{"compound": "La2Ir4InGa3", "space_group": "P-4m2", "method": "SCAN", "E_f [eV per atom]": -0.78}
{"compound": "Ac2SiBr2", "system": "neutral V_{Br} defect in a sheet, pure-element reservoirs, 35-atom supercell", "method": "r2SCAN meta-GGA", "remark": "doubtful", "formation energy E_f [eV]": 3.87}